Calculated properties

Calculations on the (001) surface of Zr2Sn (Pnma) (9.1 Å film) with HSE (remark: doubtful: it includes the strain energy of another functional's geometry) yield a γ_surf of 1.82 J m⁻².
With r²SCAN, we obtain for the (100) surface of AlB2N2P (I-4m2) (4.5 Å film) a γ_surf of 1.81 J m⁻².
Calculations on MnRu2As(110) (No. 225) (4.2 Å thick layer) with PET-OMat-S (machine-learned potential) yield a γ_surf of 1.48 J m⁻².
With r²SCAN, we obtain for the (100) face of NiS2 (nickel disulphide) (No. 58) (13.6 Å thick layer) a γ_surf of 0.65 J m⁻².
With MACE-MPA-0 (machine-learned potential), we obtain for the (110) surface of Y8FeGa2 (C2/m) (9.5 Å film) a γ_surf of 0.91 J m⁻².
Calculations on MgBeCd2Te4(010) (No. 8) (8.8 Å thick layer) with HSE yield a γ_surf of 0.22 J m⁻².
Calculations on InGa4AsSb4(010) (No. 8) (8.6 Å thick layer) with HSE yield a γ_surf of 0.47 J m⁻².
Calculations on Mg2PtPd3(100) (No. 65) (8.0 Å thick layer) with GGA-PBEsol yield a γ_surf of 1.68 J m⁻².
With PET-MAD-S 1.6 (machine-learned potential), we obtain for W3B(010) (No. 63) (13.8 Å thick layer) a γ_surf of 3.31 J m⁻².
Calculations on YRh2Ga2(100) (No. 129) (6.3 Å thick layer) with BEEF-vdW (remark: doubtful: it includes the strain energy of another functional's geometry) yield a γ_surf of 1.33 J m⁻².
Calculations on NpAl4(100) (No. 74) (8.8 Å thick layer) with GGA-PBEsol (remark: not the ground state; doubtful) yield a γ_surf of 1.42 J m⁻².
Calculations on the (111) surface of L12 Ni3Ge (Pm-3m) (6.1 Å film) with GGA-PBEsol yield a γ_surf of 1.89 J m⁻².
With HSEsol, we obtain for the (100) surface of Pd5Sn (C2/m) (8.3 Å film) (remark: doubtful: it includes the strain energy of another functional's geometry) a γ_surf of 1.69 J m⁻².
Calculations on the (100) surface of Fr4OCl2 (I4/mmm) (14.5 Å film) with r²SCAN yield a γ_surf of 0.10 J m⁻².
Calculations on Fr5AuBr4(100) (No. 139) (5.2 Å thick layer) with HISS (remark: doubtful: it includes the strain energy of another functional's geometry) yield a γ_surf of 0.14 J m⁻².
With r²SCAN, we obtain for CaAg2SiSe4(100) (No. 23) (3.5 Å thick layer) a γ_surf of 0.24 J m⁻².